First-principles data

When rhombohedral BaSc2SnO6 [R32, no. 155] (at 12 GPa) is calculated with GGA-PBEsol, the volume change is -7.801 %.
We ran BLYP on monoclinic Ba2Bi2O5 [P2_1/c, no. 14] and found that its calculated energy band gap is 2.00 eV.